DFT results

1. 4H-silicon carbide, Mn incorporated on the C sublattice, polytype 4H, k site, charge state +1, 2 unpaired e⁻, off-site Mn_i-V_C-like configuration, carrier scattering excluded, N_def = 1E20/cm³: PBEsol (partly with r²SCAN force constants) + T-matrix and Boltzmann transport (remark: the same calculation in r2SCAN missed its lab check on dopants that give free carriers; the defect's scattering is probably a little low; leaves out scattering by the defect's spin or reorientation; from a small supercell, whose images affect the defect strongly) κL (⊥ c, 300 K) 146 W/(m·K), lattice thermal conductivity along the c axis at 300 K 134 W/(m·K)